HgZnS2, (110) thin film, approximately 8 Å thick, indexed in the ordered unit cell, with Te on the outermost S sites | LDA | CBM depth below vacuum 3.99 eV
YCuS2 (space group P3m1), (11-20) face, 3.9 Å slab | vdW-DF-cx | CBM depth below vacuum 2.87 eV
CsRbHOCl (space group Cm), (010) face, 8.6 Å slab | r²SCAN+D4 | CBM depth below vacuum 0.52 eV
PoHgSe2 (space group C2/m), atomically thin sheet, 4-layer stack | MGGAC | CBM depth below vacuum 4.31 eV